GGA-PBEsol gives CuBaO₄ [P1̄, triclinic] (remark: doubtful) a hole mass (harmonic mean over directions) of 2.696 m_e. MACE-MPA-0 (machine-learned potential) predicts that Mo₂V₃TiC₃ [P3m1, trigonal] has a formation energy of -0.41 eV per atom. evGW0@r2SCAN gives BeZn2CdTe4 [P-42m] a calculated band gap of 2.56 eV. LDA gives ScCu4Al [F-43m] a formation energy of -0.31 eV per atom.